Q: What does transition-state theory on r2SCAN+rVV10 give for the reaction O-H* + HfCl4 → O-HfCl3* + HCl at a full inhibitor layer of (3-aminopropyl)triethoxysilane (bound by APTES + H* → SiC7H18NO2* + C2H6O; 1.4 per nm²) on amorphous SiO$_2$ with 4.1 OH/nm² (1.45 nm² surface unit cell, gas-phase pressure of 10 Pa) (remark: not checked against measurements; from a constrained structure, not a true saddle; one patch of a glass that a learned potential made; the products lie above the transition state; the slab has a lower form; with estimated vibrations)?
A: The Arrhenius activation energy E$_a$ with the adsorbed state as initial state, T = 250 °C is 0.06 eV, the log10 of the prefactor of the reaction from the adsorbed state in s⁻¹ at 250 °C is 13.1, the log10 of the rate constant from the adsorbed state in s⁻¹ at 250 °C is 12.5 and the log10 of the reactive uptake coefficient at 250 °C is 0.0.